{"formula": "(101)-oriented alpha-cristobalite SiO2 with 4.9 Q3 Si-OH surface sites per nm²", "case": "band of the Si-O stretch of O bonded to Mo and Si (mixed with the Mo-O stretch of O bonded to Mo and Si; one mode per cell) at the reacting site after the step O-MoCl4* + NH3 → O-MoCl3(NH2)* + HCl (earlier: MoCl5 binds at O-H and loses Cl as HCl), simulation cell of 1.6 nm²", "xc": "GGA-PBEsol", "remark": "not checked against measurements; the product may have lower forms", "IR band intensity per simulation cell (electric field along the surface normal) [km/mol]": 390}
{"formula": "Si(100)-(2×1) with coadsorbed NH2 and H (one pair per dimer, all NH2 along one edge of the dimer row)", "case": "band of the antisymmetric deformation of CH3 bonded to N (mixed with the antisymmetric deformation of CH3 bonded to C; 6 modes per cell) at the reacting site after the step N-H* + Hf(NEtMe)4 → N-Hf(NEtMe)3* + HNEtMe, simulation cell of 1.2 nm²", "xc": "GGA-PBEsol", "remark": "not checked against measurements; the product may have lower forms", "IR band intensity per simulation cell (electric field along the surface normal) [km/mol]": 5.1}
{"formula": "β-Si3N4(0001) with 6.0 NH2 and 6.0 NH per nm²", "case": "band of the wag of NH2 bonded to Hf and Si (mixed with the Si-N stretch of NH2 bonded to Hf and Si; the 2nd highest in wavenumber of 3 such; one mode per cell) at the reacting site after the step N-HfCl3* + N2H4 → N-HfCl2(NHNH2)* + HCl (earlier: HfCl4 binds at N-H and loses Cl as HCl), 1.5 nm² cell", "xc": "rev-vdW-DF2", "remark": "not checked against measurements; the product may have lower forms", "IR band intensity per simulation cell (electric field along the surface normal) [km/mol]": 59}